Calculated properties

K atom inserted into amorphous Y₂O₃, net charge +1, mean of the cells; r²SCAN+rVV10 on r²SCAN geometries (remark: not checked against measurements; a learned potential made the glass); migration barrier over 10 Å from the lowest-energy site 3.10 eV
diamond (C), substitutional silver atom (Ag_C), net spin moment: 1 μB for charge +2, 2 μB for charge +1; HISS (remark: the spin is unsure; such values missed their lab check); reorganization energy in charge state +2, from the optimized geometry of charge state +1 0.20 eV; Huang–Rhys factor for lattice relaxation after the charge-state change +1 → +2, evaluated in charge state +2 6.2; effective phonon energy at charge +2, +2/+1 configuration coordinate 33 meV; reorganization energy in charge state +1, from the optimized geometry of charge state +2 0.20 eV; Huang–Rhys factor for lattice relaxation after the charge-state change +2 → +1, evaluated in charge state +1 6.2; effective phonon energy at charge +1, +2/+1 configuration coordinate 33 meV
a-InGaZnO (In:Ga:Zn = 3:2:1), In atom (bonded to 5 O; to 6 O without the defect; 2.33 Å from the defect) at an O vacancy (charge 0; the missing O was bonded to 1 In, 1 Ga and 1 Zn; nearest metals Zn at 2.1 Å, In at 2.3 Å, Ga at 2.5 Å, Ga at 2.6 Å and Zn at 3.2 Å); HSE06 on r²SCAN geometries (remark: such values missed their lab check, which had only other elements; a learned potential made the glass); ¹¹⁵In quadrupolar coupling constant C_Q 325 MHz
the reaction CH* → C* + H* on Ni-terminated δ-Ni2Si(100) (axes b < a < c) precovered with 13.4 Si per nm², 1.05 nm² cell; harmonic transition-state theory on rev-vdW-DF2 (remark: this method missed its lab check on clean surfaces' barriers); log10 k_f(200 °C) in s⁻¹ -5.8; log10 k_f(300 °C) in s⁻¹ -2.4; log10 k_f(400 °C) in s⁻¹ -0.1
amorphous In-Ga-Zn oxide (In:Ga:Zn = 3:1:2), O atom (neighbours Zn at 1.94 Å (which has 4 O), In at 2.08 Å (6 O), In at 2.21 Å (6 O), In at 2.28 Å (6 O); 2.69 Å from the defect) at interstitial H (charge -1; as H on metal; nearest metals In at 1.8 Å, Zn at 2.0 Å, Ga at 2.7 Å, In at 2.8 Å and Zn at 2.9 Å); HSE06 on r²SCAN geometries (remark: such values missed their lab check; a learned potential made the glass; usually not the lowest form at this charge; includes a lasting rearrangement of the glass; the sign means little, as η is near 1); ¹⁷O QCC (C_Q) -2.76 MHz; electric-field-gradient (EFG) asymmetry η 0.98
gaseous SbCl3(NHMe2), name: trichloro(dimethylamine)antimony; G0W0@ωB97X-D3(BJ)//ωB97X-D3(BJ); negative of the energy of occupied level 1 relative to vacuum, counted from the highest, degenerate levels grouped 9.5 eV
the reaction (CH3)2NNH2* → CH3N(CH2)NH2* + H* on Ru(0001) precovered with 1.3 hfac per nm², 1.59 nm² cell, hfac: hexafluoroacetylacetonate; rev-vdW-DF2 (remark: this method missed its lab check on clean surfaces' barriers); barrier height from the adsorbed reactant to the transition state 0.55 eV
aqueous cleavage of the In-O bond of In(OH)₂(H₂O)-OGa(OH)₂(H₂O) (a cluster model of an oxide of In, Ga, Zn or Sn, such as IGZO or ITO) by HF₂⁻, 3 additional explicit water molecules, 1 M etchant, pathway in which the metal first binds the incoming group; ωB97M-V/C-PCM//B3LYP-D4 (remark: this method missed its lab check; includes the metal's uptake of water; the metal may hold too few waters; forms with a further bridge, which can be much lower, were left out); ΔG of the product complex vs. separated reactants (25 °C) -88.4 kJ/mol
α-Al2O3 in R-3c, Mg on Al's site next to interstitial Cu, charge +1, spin 1/2, about C1 symmetry, nucleus: O with 3 Al at 1.87 to 2.08 Å, 1 Cu at 1.94 Å and 1 Mg at 2.08 Å, 1.94 Å from the atom with the most spin; PBEsol on HSE06 geometries; a_iso(¹⁷O) -29.3 MHz; anisotropic ¹⁷O hyperfine coupling constant b (A∥ = a + 2b) -18.7 MHz; local spin population from Voronoi analysis 0.107 electrons
H_i near the SiO₂/Al₀.₂₅Ga₀.₇₅N interfaces (polar faces of Al₀.₂₅Ga₀.₇₅N), a-SiO₂, 1.0 Å from interface 1 on metal-polar Al₀.₂₅Ga₀.₇₅N(0001), 1 O neighbours for q = +1, 1 Ga neighbours for q = -1; HSE06 (remark: one site in one model; a metastable level; the H stays a proton, with its electrons on the stack's own atoms; this method missed its lab check; includes rebonding); Franck–Condon (vertical) charge transition level, 0 → +1, above the Al₀.₂₅Ga₀.₇₅N valence band edge 1.89 eV; Franck-Condon relaxation energy in charge state +1 after the vertical transition from 0 1.68 eV; mass-weighted displacement ΔQ between charge states +1 and 0 10.8 amu^½ Å
indium zinc oxide (amorphous, 5 In per 1 Zn), O atom (bonded to 4 In; 2.84 Å from the defect) at interstitial H (charge +1; as a hydroxyl; nearest metals In at 2.6 Å, In at 2.6 Å, In at 2.6 Å, In at 2.8 Å and In at 3.4 Å); r2SCAN (remark: such values missed their lab check; a learned potential made the glass; the sign means little, as η is near 1); ¹⁷O QCC (C_Q) -2.76 MHz; electric-field-gradient (EFG) asymmetry η 0.94
GeO₂ on (001) germanium, Ge atom (bonded to 3 Ge at 2.47 to 2.49 Å; 0.0 Å from the defect's centre; 1.3 Å into the Ge from the interface) at a Ge dangling bond (backed by three Ge) (charge -1; 1.3 Å into the Ge from the interface) in a stack; PBEsol ΔSCF on HSE06 geometries (remark: atoms' shifts narrowly missed their lab check; one small model of the interface); Ge 2p binding energy shift with respect to the average in the interior of defect-free germanium -0.90 eV; initial-state part of ΔE_B(Ge 2p) w.r.t. the mean E_B of interior sites in the Ge with the defect absent -0.99 eV; final-state component of the Ge 2p CLS (vs. defect-free Ge interior average) 0.09 eV